Computed values

| Crystal | Space group | Method | Result |
|---|---|---|---|
| Ti3Fe2Ga3 | P-62m, no. 189 | r2SCAN | shear modulus 71.2 GPa; Young's modulus 178 GPa; Poisson ratio 0.25; density 6.58 g/cm³; hydrostatic bulk modulus 116 GPa; universal anisotropy index 0.17 |
| Cr3Ni2Rh6 | P-1, no. 2 | r2SCAN | states at the Fermi level 1.00 per eV per atom |
| La2FeSbO7 | Imma, no. 74 | r²SCAN+U | magnetic moment 0.00 μB per atom |
| Co2Ti3Sb(PO4)6 | P1 | r²SCAN+U shifted to the HSE06 gap | refractive index at long wavelengths 1.86; electronic permittivity 3.45; refractive index at 589 nm 1.91; birefringence at long wavelengths 0.008; birefringence at 589 nm 0.039; onset of direct absorption at 1 per μm 1.62 eV |